Within r²SCAN on r²SCAN+rVV10 geometries, HfS<sub>2</sub>:Nb (space group P-3m1) with Nb substituting 2.08% of Hf, [Nb_Hf] = 3.1×10²⁰ cm⁻³ (bulk layered crystal, periodic array of neutral dopants, at the undoped r2SCAN+rVV10 lattice, site symmetry 2/m, no spin-orbit coupling) (remark: not checked against measurements; another form is close in energy, and other methods may prefer it) is found to have an ε̄_d(min) − E<sub>V</sub> of the Nb d level in the conduction band, minority spin of 1.45 eV, an E − E<sub>V</sub> at the bottom of the minority-spin Nb d conduction-band level of 1.28 eV, a top of the minority-spin Nb d-derived conduction-band states, measured from the valence band maximum of 1.53 eV, an occupancy of the minority-spin Nb d resonance in the conduction band of 0.0 % and a share on Nb of the minority-spin Nb d level in the conduction band of 40 %.